Calculations on an As vacancy near the interface of Al2O3 on As-terminated In0.5Ga0.5As(001) (6.8 Å into the In0.5Ga0.5As from interface 1, the upper As-terminated (001) face of In0.5Ga0.5As against Al2O3, at a site bonded to 2 Ga + 2 In) with HISS (remark: one site in one model; one charge is only metastable; includes a wider rearrangement of the stack; the same calculation in HSE06 missed its lab check) yield a defect transition level (-1/-2) above E_V of In0.5Ga0.5As of 1.33 eV.